1. Ni at the fcc Rh Σ9 (221)[11̄0] symmetric tilt GB, on a Rh site at a distance of 3.6 Å from the grain boundary plane, 1 solute atom per 0.87 nm² of boundary: r2SCAN (remark: this method missed its lab check) segregation energy from a substitutional site in bulk Rh (negative if bound) -0.02 eV
2. slab model of the orthorhombic Pca21 Hf₀.₅Zr₀.₅O₂ (100) surface (free-standing, 6 cation layers), polar c axis, layer-by-layer Hf/Zr ordering, no adsorbates: one-shot HSE06 on r2SCAN+rVV10 orbitals and geometries (remark: not checked against measurements; the k-mesh can miss a band edge) electron affinity (from the bulk band edge, polarization's positive face) 2.83 eV, electron affinity (from the bulk band edge, polarization's negative face) 3.03 eV